Simulation summary

Formula; Functional; Remark; Thermochemical threshold at 0 K [eV]
the gas-phase ion-pair formation e⁻ + AlMe(PH3) → Al(PH3)⁺ + CH3⁻ + e⁻; B2GP-PLYP-D3(BJ)//ωB97X-D3(BJ); not checked against measurements; 8.14
gas-phase ion-pair formation e⁻ + Bi(NMe2)3 → Bi(NMe2)2⁺ + NMe2⁻ + e⁻; ωB97M-V//ωB97X-D3(BJ); not checked against measurements; 7.67